Q: What does HISS give for interstitial H near the interface of amorphous HfO2 on amorphous In2O3 (1.7 Å into the amorphous In2O3 from interface 2, bonded to 1 O at charge +1, bonded to 2 In at charge -1) (remark: one site in one model; shallow levels aren't counted)?
A: The most stable charge state over the full EF range of the a-In2O3 bandgap is 1 e.